Crystal & Case & Method & Remark & A_iso(⁶⁹Ga) [MHz] & ⁶⁹Ga anisotropic hyperfine parameter b (A∥ = a + 2b) [MHz] \\
\hline
wurtzite gallium(III) nitride & Ga vacancy defect complexed with a substitutional Mn impurity at the Ga site (Vac_Ga–Mn_Ga), charge -3, spin 2, about Cs symmetry, nucleus: Ga with 4 N at 1.90 to 1.95 Å, 3.23 Å from the atom with the most spin & DD-PBE0 on HSE06 geometries & may be spin-contaminated; the isotropic part lacks core polarization & 18.0 & 1.01 \\